Simulation summary

harmonic transition-state theory on r2SCAN+rVV10//rev-vdW-DF2 predicts that the reaction RuCl2(CO)3* → RuCl(CO)3* + Cl* on Ru(0001) (remark: the same calculation in rev-vdW-DF2 missed its lab check on barriers; it probably has a faster way to split; further bonds break past the saddle) has a log10 of the forward rate coefficient in s⁻¹ at 200 °C of 12.1, a log10 of the forward rate coefficient in s⁻¹ at 300 °C of 12.1, a log10 of the forward rate coefficient in s⁻¹ at 400 °C of 12.1, a log10 kb (s⁻¹ per site, unit coverages) at 300 °C of 4.5 and a reactive sticking coefficient at 300 °C (log10) of 0.0.

r2SCAN-D4//ωB97X-D3(BJ) predicts that the exchange reaction MoCl5(g) + Zn(C2H5)2(g) → Mo(C2H5)Cl4(g) + Zn(C2H5)Cl(g) (remark: not checked against measurements) has an activation enthalpy ΔH‡ at 298 K for the doublet pathway from isolated reactants of -26.7 kJ mol⁻¹.

RPBE gives the Σ65 (11 3 0)[001] symmetric tilt grain boundary in bcc Ta (remark: the same calculation in r2SCAN missed its lab check) a grain boundary formation energy of 1.404 J/m2.

ωB97M-V//ωB97X-D3(BJ) predicts that gaseous IrClBr⁻ (triplet, anion of: bromochloroiridium) (remark: the singlet is spin-contaminated, so the true gap is probably about twice this) has an electronic energy of the singlet state with respect to the triplet state of 0.40 eV.